Computed values

compound	space group	case	method	remark	result
HfIr5Ta4	P4/mmm	(110) slab, 4.1 Å film	HSEsol	-	computed band gap 0.00 eV
CuO2Sc	-	thin (11-20)-oriented layer, about 10 Å thick, with Al for the outermost Sc	HSEsol	-	electron affinity 2.46 eV
Rb3NbSeSTe2	Cm	-	optB88-vdW	-	mean electron effective mass 1.03 m_e
Co4Ga3Mg	R-3m	(11-20) slab, 6.1 Å film	DFT-PBEsol	-	computed band gap 0.00 eV
BaLaZr2N5	P4/mmm	-	DFT-r2SCAN	-	density of states within about 0.4 eV of the Fermi level 0.568 states/eV per atom
Ag5Al2	I4/mmm	(110) slab, 6.5 Å film	HSEsol	doubtful	density of states within about 0.2 eV of the Fermi level 0.230 states/eV per atom
CrSCl	Pmmn	sheet, 1 layer	LDA+U	-	net magnetic moment 1.00 μB/atom
B3GaN4	P-43m	-	DFT-PBEsol	-	bulk modulus 316 GPa
rubidium permanganate	Pnma	Tc_Mn, 1 in 4	DFT-HSE06	-	computed widest gap near the Fermi level 3.684 eV; computed gap between filled and empty levels 3.684 eV
In8GaSn6	R-3	(10-11) surface, 13.6 Å film	DFT-PBEsol	-	computed band gap 0.00 eV
Au2Pd5Sb	C2/m	Au_Pd[0] (next to 4 Au, 6 Pd and 2 Sb), 32-atom cell, from the pure elements	MACE-MPA-0 (machine-learned potential)	-	formation energy 0.33 eV
titanite-type CaGe2O5	C2/c	P_O (site 1 of 3), 1 in 20	DFT (LDA)	-	net spin moment of the cell 1 μB; largest spin moment on one atom 0.879 μB